First-principles data

With LDA, we obtain for the CrGeO4(110) surface (I41md, #109) (t_film = 6.6 Å) a DOS within ~0.2 eV of EF of 0.359 states/eV per atom, a spin polarisation of the electronic states near the Fermi level of 99.88 % and a largest local magnetic moment (spin contribution) of 2.361 μB.

Calculations on a (001) surface slab of Au5Zn2Ga2 (~10 Å thick, indexed on the ordered crystal's axes) with BEEF-vdW (remark: doubtful) yield a DOS within ~0.2 eV of EF of 0.270 states/eV per atom.

With r2SCAN, we obtain for SrZrPd2 (P4/mmm, #123) a DOS within ~0.2 eV of EF of 0.591 states/eV per atom and an average Fermi velocity of 4.277 10⁵ m/s.

Calculations on the (101) surface of Cu2SiSe4 (I-42m) (18.9 Å film) with WC yield a DOS within ~0.2 eV of EF of 0.739 states/eV per atom.

With PBEsol, we obtain for the LaMn3Ge2(10-10) surface (P63/mmc, #194) (t_film = 10.5 Å) (remark: doubtful) a DOS within ~0.2 eV of EF of 0.853 states/eV per atom, a spin polarisation of the electronic states near the Fermi level of 10.62 % and a largest local magnetic moment (spin contribution) of 3.621 μB.

With r2SCAN, we obtain for the BaCaIrGa(11-20) surface (R3m, #160) (t_film = 4.3 Å) a DOS within ~0.2 eV of EF of 0.663 states/eV per atom.

With WC, we obtain for the (110) surface of Ru2Co2NiSi10 (C2/m) (9.1 Å film) a DOS within ~0.2 eV of EF of 0.415 states/eV per atom.

Calculations on the Mg4Ir2GeSi(11-20) surface (P-6m2, #187) (t_film = 10.5 Å) with HSE06 yield a DOS within ~0.2 eV of EF of 0.364 states/eV per atom.